First-principles data

- amorphous SiO2 with 4.1 OH per nm², reaction O-[C3H9Si]* + Ru(acac)3 → O-Ru(acac)2* + [C3H9Si]acac (Ru(acac)3 = tris(acetylacetonato)ruthenium) at a full inhibitor layer of (dimethylamino)trimethylsilane (bound by SiMe3(NMe2) + H* → SiC3H9* + C2H7N; 2.8 per nm²), less one molecule per cell,, 1.45 nm² cell, gas at 10 Pa: transition-state theory on optB88-vdW//r2SCAN+rVV10 (remark: not checked against measurements; a higher saddle may lie on the way; crowded by its periodic images; one patch of a glass that a learned potential made; the slab has a lower form; with estimated vibrations) log10 of the net rate per site in s⁻¹ at 150 °C, ignoring competing reactions -32.3, log10 of the net rate per site in s⁻¹ at 250 °C, ignoring competing reactions -27.1, log10 of the net rate per site in s⁻¹ at 350 °C, ignoring competing reactions -23.5
- non-crystalline Si3N4 with 4.3 surface NH2 and 4.3 surface NH per square nanometer, reaction N-H* + Ru(EtCp)2 → N-Ru(EtCp)* + EtCpH (Ru(EtCp)2 = bis(ethylcyclopentadienyl)ruthenium) at a full inhibitor layer of butyltrihydroxysilane (bound by Si(nBu)(OH)3 + NH2* → SiC4H11O3* + NH3; 3.4 per nm²), less one molecule per cell,, A = 1.16 nm², P = 10 Pa: transition-state theory on HSE06-D3(BJ)//r2SCAN+rVV10 (remark: not checked against measurements; an unconfirmed saddle; its edge-sharing tetrahedra may be unusually reactive; one patch of a glass that a learned potential made; the reference layer relaxed to a lower form; the separated products may be too high; the slab has a lower form; with estimated vibrations) log10 of the net rate per site in s⁻¹ at 150 °C, ignoring competing reactions -32.1, log10 of the net rate per site in s⁻¹ at 250 °C, ignoring competing reactions -26.0, log10 of the net rate per site in s⁻¹ at 350 °C, ignoring competing reactions -22.0